First-principles data

Crystal; Symmetry; System; Theory; Remark; Calculated energy gap [eV]
orthorhombic AlB₂N₂Sb; Imm2, no. 44; keeping the AlB₂N₂As lattice; DFT-PBEsol; -; 0.00
beta-molybdenum disilicide; -; +1.6% equibiaxial strain in (101̄0); M06-SX; -; 0.77
ZrTa3Pt2Ge4; Cm; -; HSE12+SOC; -; 0.00
hexagonal PbInSb; P6₃mc, no. 186; +3% equibiaxial strain in (0001); DFT-HSE06; -; 0.00
tetragonal GST124; I4̄m2, no. 119; -; DFT-HSE06; -; 0.00
trigonal TaZrS₂Te₂; P3m1, no. 156; -; WC; -; 0.00
tetragonal carbon diselenide; P4₂/mnm, no. 136; under an applied pressure of 4.5 GPa; rev-vdW-DF2; -; 0.95
SnPt2S2Se4; P3m1; +0.75% uniaxial strain along [0001]; HSE06+D3(BJ); -; 0.00
VPtS3Se; Pm; on the lattice of SnPtS3Se; DFT (LDA); doubtful: the cells may differ in a second way, such as a distortion that only some of them made, so their differences needn't come from the stated change; 0.00
Au3Sn; Fm-3m; -; HSEsol; -; 0.00
tetragonal Nb₂La₂BaO₉; I4/mmm, no. 139; uniaxial strain ε = +0.5% along [100]; DFT-r2SCAN; -; 1.95
orthorhombic AlGa₄B₃Sb₈; Pmm2, no. 25; -; r²SCAN0; -; 1.13
CaSnCl6; P312; -; DFT-PBEsol; -; 2.52
monoclinic Mo₁₂AlTi; P2/m, no. 10; under an applied pressure of 3 GPa; DFT-r2SCAN; -; 0.00
tetragonal TlAg₈; I4/mmm, no. 139; -; DFT-r2SCAN; -; 0.00
rhombohedral Ga₂SeS; R3m, no. 160; -1% equibiaxial strain in (0001); r²SCAN+D4; -; 1.82